IrAl (CsCl prototype), Σ3 (111)[1-10] symmetric tilt grain boundary, Cl on Ir site, 1 solute atom per 0.62 nm² by RPBE (remark: not checked against measurements; the solute relaxes over 1 Å off that site) => segregation energy from a substitutional site in bulk IrAl (negative if bound) (most stable site) -2.64 eV
gas-phase dissociative electron attachment e⁻ + RhMe(CO)3 → Rh(CO)3⁻ + CH3 by r2SCAN-D4//ωB97X-D3(BJ) (remark: not checked against measurements) => thermochemical threshold energy at 0 K -0.32 eV
alpha-quartz SiO2 (P3221), F on O's site next to Mg on Si's site, charge 0, spin 1/2, about C1 symmetry, nucleus: O with 1 Si at 1.67 Å and 1 Mg at 1.99 Å, with the most spin by r2SCAN on HSE06 geometries (remark: HSE06, which gave the structure, may spread the hole too far) => quadrupole coupling eQVzz/h of ¹⁷O -11.2 MHz, net spin on the atom (in its Voronoi cell) 0.695 electrons
(0001) face of graphite, one impact of a neutral 5 eV Ar atom, approach at 45° from perpendicular, extrapolated incoming path passing two first-layer C atoms at 2.00 and 1.01 Å, target temperature 0 K by r2SCAN molecular dynamics (remark: the total energy wasn't well conserved; one trajectory, not a mean) => kinetic energy of the atoms that stay (at the run's end, after 224 fs) 1.25 eV, gain in potential energy (at the run's end, after 224 fs) 0.59 eV, energy carried off by the damping that stands for the surrounding solid (at the run's end, after 224 fs) 0.49 eV
scandium trialuminide (Al3Sc) (No. 221), Ga substituting for Sc at the (111) coherent twin boundary, mirror twin, relative to the corresponding bulk site by PBEsol on rescaled r2SCAN geometries (VASP) (remark: not checked against measurements) => site energy (0.0 Å from the fault's middle, beside 12 Al) -0.110 eV, site energy (2.3 Å from the fault's middle, beside 12 Al) -0.183 eV
SiH4 on N(CH3)2-precovered Mo(110) (4.5 N(CH3)2/nm²), supercell area of 1.12 nm² by rev-vdW-DF2 (remark: the layer rearranges into a higher form than its reference, and a lower one may exist; an adsorbed state may be short-lived; it may split as it lands) => net Bader charge on the adsorbate -0.71 e, work function change on adsorption 0.13 eV, highest harmonic wavenumber of the adsorbate 2076 cm-1
gas-phase ion-pair formation e⁻ + TiCpCl3 → TiCpCl2⁺ + Cl⁻ + e⁻ by r2SCAN-D4//ωB97X-D3(BJ) (remark: not checked against measurements) => thermochemical threshold energy at 0 K 7.83 eV
vapor-phase SnH2(NH3) splitting into neutral SnH2 and NH3 fragments by r2SCAN-D4//ωB97X-D3(BJ) (remark: not checked against measurements) => bond dissociation energy at 0 K 0.89 eV
SiH4 adsorbed on Mo/Si-terminated tetragonal MoSi2(110) by RPBE//rev-vdW-DF2 (remark: the same calculation in rev-vdW-DF2 missed its lab check on binding energies) => harmonic free energy of adsorption at 10 Pa (200 °C) 0.46 eV, harmonic free energy of adsorption at 10 Pa (300 °C) 0.69 eV, harmonic free energy of adsorption at 10 Pa (400 °C) 0.91 eV
a-InGaZnO (In:Ga:Zn = 2:1:2), O atom (bonded to 2 Ga and 1 Zn; 2.90 Å from the defect) at interstitial H (charge -1; as H on metal; nearest metals Zn at 1.5 Å, Zn at 1.9 Å, Zn at 2.3 Å, In at 2.7 Å and Zn at 3.3 Å) by r²SCAN (remark: such values missed their lab check; a learned potential made the glass; usually not the lowest form at this charge; includes a lasting rearrangement of the glass) => quadrupole coupling C_Q of ¹⁷O 3.90 MHz, field-gradient asymmetry η 0.38
gas-phase DEA reaction SF3 + e⁻ → SF2⁻ + F by CCSD(T)//ωB97X-D3(BJ) (remark: not checked against measurements) => thermochemical threshold energy at 0 K 0.87 eV
gas-phase electron-impact dissociative ionization e + TiOF → TiO⁺ + F + 2e by ωB97M-V//ωB97X-D3(BJ) (remark: not checked against measurements) => thermochemical threshold energy at 0 K 12.71 eV
an isolated pair of neutral S and Br atoms, lowest electronic state found, classical scattering by the repulsive part of the potential, by centre-of-mass energy by scalar-relativistic Hartree-Fock (remark: not checked against measurements) => momentum-transfer cross section (at 100 eV) 3.88 Å², momentum-transfer cross section (at 300 eV) 2.24 Å², momentum-transfer cross section (at 1000 eV) 1.08 Å², momentum-transfer cross section (at 3000 eV) 0.513 Å²
Ga-Zn-O in the amorphous phase (Ga:Zn at. ratio 1:1), O atom (bonded to 2 Ga and 1 Zn; 3.73 Å from the defect) at an O vacancy holding one H (charge -1; as H on metal; the missing O was bonded to 2 Ga and 1 Zn; nearest metals Ga at 1.9 Å, Zn at 1.9 Å, Ga at 2.4 Å, Zn at 3.2 Å and Ga at 3.3 Å) by r²SCAN (remark: not checked against measurements; a learned potential made the glass; metals trap two of the electrons, and in HSE06 such forms are almost never as stable as charge +1; without the cell's charged background, about 0.2 eV higher per unit of positive charge; with the core hole its sign may differ) => initial-state O 1s binding-energy shift (relative to its element's mean in the defect-free film) 0.00 eV, initial-state O 1s binding-energy shift (relative to the same atom without the defect) -0.07 eV
nitrided SiO2 on Si0.75Ge0.25(110) strained to Si, Si atom (bonded to 4 O at 1.60 to 1.63 Å; 6.2 Å into the amorphous SiO2 from the interface) in a stack by HSE06 ΔSCF (remark: atoms' shifts narrowly missed their lab check; one small model of the interface; the frozen core made Si's shifts 12% too large in test molecules; includes this model's interface dipole) => core-level Si 2p binding-energy shift (relative to the mean line inside the Si0.75Ge0.25) 3.92 eV
two-atom system of uncharged Br and Y in free space, Φ = V/VC, with VC the bare-nucleus Coulomb repulsion, lowest electronic state found by scalar-relativistic r2SCAN (remark: not checked against measurements) => screening function (0.7 Å apart) 0.0238, screening function (0.8 Å apart) 0.0169, screening function (0.9 Å apart) 0.0124, screening function (1 Å apart) 0.00921, screening function (1.1 Å apart) 0.00682, screening function (1.2 Å apart) 0.00503
BCl3 + (CH3)2NNH2 → BCl2NHN(CH3)2 + HCl (gas-phase protonolysis) by transition-state theory with Eckart tunneling on ωB97M-V//ωB97X-D3(BJ) (remark: this method missed its lab check on rates) => log10 of the rate constant in cm³ molecule⁻¹ s⁻¹ (100 °C, high-pressure limit) -16.4, log10 of the rate constant in cm³ molecule⁻¹ s⁻¹ (200 °C, high-pressure limit) -16.1, log10 of the rate constant in cm³ molecule⁻¹ s⁻¹ (300 °C, high-pressure limit) -15.8, log10 of the rate constant in cm³ molecule⁻¹ s⁻¹ (400 °C, high-pressure limit) -15.6
two-atom system of uncharged Sn and Au in free space, ΔE = E_pair − ΣE_atom, lowest electronic state identified by scalar-relativistic r2SCAN (remark: not checked against measurements) => interaction energy (0.9 Å apart) 510.1 eV, interaction energy (1 Å apart) 324.2 eV, interaction energy (1.1 Å apart) 209.3 eV, interaction energy (1.2 Å apart) 136.3 eV, interaction energy (1.3 Å apart) 87.58 eV, interaction energy (1.4 Å apart) 56.06 eV
the gas-phase dissociation RuHCl⁺ → RuH + Cl⁺ by ωB97M-V//ωB97X-D3(BJ) (remark: not checked against measurements) => dissociation energy at 0 K 7.96 eV
Ru2Al3 (No. 139), disorder due to antisite defects, long-range order parameter S = 0.00, with 1 fully ordered and 0 fully disordered by PBEsol (remark: the lattice partly rebuilt itself on relaxing; a cell changed shape, which a film might not allow) => root-mean-square displacement of the atoms from their lattice sites 0.43 Å, largest principal strain against the perfect crystal at equal volume (in any cell, uncertain by up to 2 points) 5.7 %
gas-phase dissociative ionization e⁻ + SnMe2(OH) → SnMe2 + OH⁺ + 2 e⁻ by B2GP-PLYP-D3(BJ)//ωB97X-D3(BJ) (remark: not checked against measurements) => thermochemical threshold energy at 0 K 15.72 eV
an isolated pair of neutral Cr and Se atoms, lowest electronic state found by scalar-relativistic r2SCAN => highest occupied orbital energy (1.2 Å apart) -4.59 eV, highest occupied orbital energy (1.3 Å apart) -4.14 eV, highest occupied orbital energy (1.4 Å apart) -4.07 eV, highest occupied orbital energy (1.5 Å apart) -3.88 eV, highest occupied orbital energy (1.6 Å apart) -4.00 eV, highest occupied orbital energy (1.8 Å apart) -4.31 eV
layered hexagonal (held flat) GaN with Ca on 6.25% of the cation sites and compensating vacancies on 2.08% of the N sites, stress-free, one quasi-random Ga45Ca3N47 cell by PBEsol (remark: the same calculation in HSE06 missed its lab check) => calculated band gap (counting any defect levels) 0.61 eV
4H-SiC(000-1), otherwise H-terminated, reaction SiHCl3(g) → SiHCl2* + Cl* (dissociative adsorption) at two neighbouring top atoms (bare C and bare C), 0.98 nm² supercell by r2SCAN+rVV10 (remark: its electronic state is in doubt) => zero-point correction to the activation barrier (from the adsorbed state) -0.03 eV, zero-point correction to the transition-state energy (relative to the separated reactants) -0.02 eV
TiN (100), bare, tricarbonyl(2,3-dimethylbutadiene)ruthenium adsorbed on a full inhibitor layer of pyridine (bound by pyridine → C5H4N* + ½ H2; 4.5 per nm²), less one molecule per cell,, supercell area 1.78 nm², p_gas = 10 Pa by transition-state theory on rev-vdW-DF2//r2SCAN+rVV10 (remark: not checked against measurements; its electronic state is in doubt; with estimated vibrations) => log10 of the equilibrium fractional coverage by the intact molecule, ignoring reactions (250 °C) -11.5
an isolated pair of neutral S and Hg atoms, lowest electronic state found, relative to the separate atoms by scalar-relativistic ωB97M-V (remark: not checked against measurements) => interaction energy (2.2 Å apart) -0.516 eV, interaction energy (2.4 Å apart) -0.450 eV
amorphous InGaZnO4 generated with a cooling rate of 3 K/ps, Ga atom (neighbours O at 1.79, 1.83 and 1.89 Å; H at 1.58 Å; nearest metal Zn at 2.90 Å; 1.58 Å from the defect) at interstitial H (charge -1; as H on metal; nearest metals Ga at 1.6 Å, Zn at 2.0 Å, Ga at 2.7 Å, Ga at 2.8 Å and Zn at 3.0 Å) by r²SCAN (remark: not checked against measurements; a learned potential made the glass; usually not the lowest form at this charge; without the cell's charged background, about 0.2 eV higher per unit of positive charge; with the core hole its sign may differ) => initial-state Ga 1s binding-energy shift (relative to its element's mean in the defect-free film) -0.01 eV, initial-state Ga 1s binding-energy shift (relative to the same atom without the defect) -0.22 eV
surface-hydroxylated α-Al2O3(0001) with bridge-bonded OH at an areal density of 15.3 nm⁻², band of the O-H stretch of weakly hydrogen-bonded OH bonded to two Al (mixed with the O-H stretch of OH bonded to two Al; one mode per cell) at the reacting site after the step O-H* + SiH2Cl2 → O-SiH2Cl* + HCl, 1.4 nm² surface cell by r2SCAN+rVV10 (remark: such values missed their lab check in r2SCAN+rVV10; the product may have lower forms) => harmonic wavenumber 3795 cm-1, harmonic wavenumber with D in place of H 2763 cm-1
clean β-Si3N4(0001) slab, surface Si atom (bonded to 3 N, and to Cl of the adsorbate; 0.2 Å below the adsorbate-free surface's top heavy atom) beside reacted SiMe3Cl (split into C3H8Si (on N and Si), H (on N) and Cl (on Si)), adsorbed at an areal density of 0.67/nm² by r2SCAN on r2SCAN+rVV10 geometries (remark: the surface is metastable, as it has a lower form; other products may be lower) => Bader charge of Si (ground state) 3.04 e, Bader charge of Si (with the core hole, counting its charge) 2.85 e
unsupported 12-cation-layer Hf0.5Zr0.5O2 (101) slab cleaved from the monoclinic P21/c phase, plane-by-plane Hf/Zr ordering, uncovered surfaces by r2SCAN+rVV10 (remark: not checked against measurements) => surface stress along the cell's 5.21 Å edge (positive if tensile) 1.24 N/m, surface stress perpendicular to the cell's 5.21 Å edge (positive if tensile) -0.83 N/m, magnitude of the shear surface stress along the cell's 5.21 Å edge 0.01 N/m
the gas-phase dissociative ionization e⁻ + In(allyl)Me2 → In(allyl)Me⁺ + CH3 + 2 e⁻ by PBE0-D3(BJ)//ωB97X-D3(BJ) (remark: not checked against measurements) => thermochemical threshold energy at 0 K 8.42 eV
bare monoclinic HfO2(-111), F atom (bonded to C, and to Hf of the surface) of intact adsorbed hexafluoroacetylacetone (enol), coverage 0.76 per nm² by PBEsol ΔSCF on r2SCAN+rVV10 geometries (remark: its lab check passed, but had no case like this; at best metastable, as a reacted form is lower) => core-level F 1s binding energy (from the vacuum level of the adsorbate-free surface, calibrated to one measured line) 692.86 eV